Calculated properties

r2SCAN+U gives CrF$_2$ in Immm (remark: the magnetic order is undecided) a max. atomic moment of 3.13 Bohr magnetons, a magnetization of 0.00 T and an energy by which FM order is favored over the best competing order of 0.0 meV per magnetic atom. As measured, CrF2 (distorted rutile, P21/c) has an ordered moment of 4 μB (for Cr).